Calculated properties

tetragonal AuCu3La2Ge4 (space group P-4m2, No. 115) by r2SCAN => 5d-projected local density of states at the Fermi level per eV per lanthanum atom 0.41, 4f-projected local density of states at the Fermi level per eV per lanthanum atom 0.091, 3d-projected local density of states at the Fermi level per eV per copper atom 0.13, 5d-projected local density of states at the Fermi level per eV per gold atom 0.13, 4s-projected local density of states at the Fermi level per eV per germanium atom 0.032, 4p-projected local density of states at the Fermi level per eV per germanium atom 0.35
tetragonal Fe4Mo (space group I4/mmm, No. 139) by r2SCAN => net magnetization 1.87 μ_B/atom